DFT results

r²SCAN+D3(BJ) predicts that SrMg₂PtSi (#107) has a formation energy from the elements of -0.65 eV per atom.
r²SCAN gives NbWMo (#107) a formation energy from the elements of -0.09 eV per atom.
HSE06 gives Cu2STe (I-42d) (remark: doubtful: it includes the strain energy of another functional's geometry) a formation energy from the elements of -0.07 eV per atom.
r²SCAN+D3(BJ)+SOC gives Ta3VS10 (Pm) a formation energy from the elements of -0.84 eV per atom.
r²SCAN gives Nb₃Mo₂Ru (#65) a formation energy from the elements of -0.24 eV per atom.
SCAN+rVV10 predicts that Mo₄S₂TeSe₅ (#6) has a formation energy from the elements of -0.71 eV per atom.
PET-OMat-S (machine-learned potential) gives Y₈Co₃IrPd₂ (#6) a formation energy from the elements of -0.44 eV per atom.
PBEsol gives Pb₈Cd₂TeS₃Se₆ (#6) a formation energy from the elements of -0.49 eV per atom.
r²SCAN gives BaIr₂In₅ (#71) a formation energy from the elements of -0.43 eV per atom.
PBEsol predicts that YSc₄AlN₆ (#156) has a formation energy from the elements of -1.83 eV per atom.
r²SCAN+SOC predicts that Ag₅Sn (#12) (remark: doubtful: it includes the strain energy of another functional's geometry) has a formation energy from the elements of 0.02 eV per atom.
r²SCAN gives HfNiAl (#189) a formation energy from the elements of -0.68 eV per atom.